At the ωB97M-V/SMD//B3LYP-D4 level, the first transition state of In-N bond breaking in the aqueous etching of InN by HCl (modeled with the InF2(H2O)-NHIn(OH)2(H2O) cluster) (3 further explicit waters, etchant at 1 mol/L, its parts already together, a path on which the metal first binds the new group; at this point: In-Cl forms) shows an In-N WBO (bond to leaving group) of 0.46, a net atomic charge of the indium centre from intrinsic atomic orbitals of 1.52 e, a leaving-nitrogen IAO charge of -1.00 e and a Wiberg bond index (WBI) for the incipient In–Cl bond of 0.31.
According to ωB97M-V/SMD//B3LYP-D4, the intermediate in the aqueous cleavage of the In-N bond of In(OH)F(H2O)-NHIn(OH)2(H2O) (a cluster model of InN) by H2O2 (keeping its O-O bond) (3 further explicit waters, etchant at 1 mol/L, a path on which the metal first binds the new group; at this point: with the bond whole and a new group other than water on the metal) has an In-N WBO (bond to leaving group) of 0.41, a net atomic charge of the indium centre from intrinsic atomic orbitals of 1.56 e and a leaving-nitrogen IAO charge of -1.01 e.